Calculated properties

Calculations on Cd2Hg2ZnSe4S (Cm) with TM (remark: doubtful: it includes the strain energy of another functional's geometry) yield a mixing energy relative to Cd<sub>2</sub>Hg<sub>2</sub>ZnS<sub>5</sub> and Cd<sub>2</sub>Hg<sub>2</sub>ZnSe<sub>5</sub> in the Cm structure of 3.033 meV atom⁻¹.